With GGA-PBEsol, we obtain for the (010) facet of Li2TeS3 (#14) (17.0 Å film) an ionization energy of 6.27 eV.
With PBEsol+D3, we obtain for a nanosheet of 4H-lead diiodide (1 layer) an ionization energy of 6.17 eV.
Calculations on the (001) surface of InI2 (Pnna) (16.6 Å film) with HSE yield an ionization energy of 6.70 eV.
Calculations on the (100) facet of TiZr2GeO8 (#44) (9.9 Å film) with HISS yield an ionization energy of 8.54 eV.
Calculations on the (001) facet of CdNaRbO2 (#15) (9.6 Å film) with BEEF-vdW yield an ionization energy of 3.70 eV.
With HSE, we obtain for the (010) facet of zinc tungsten oxide (ZnWO4) (#14) (4.7 Å film) an ionization energy of 8.17 eV.
Calculations on a sheet of Hf5S6Se4 (C2/m) (2 layers) with HSE06+D3(BJ) yield an ionization energy of 6.50 eV.
With r²SCAN, we obtain for the (100) facet of GaIn4P4As (#119) (6.2 Å film) an ionization energy of 5.20 eV.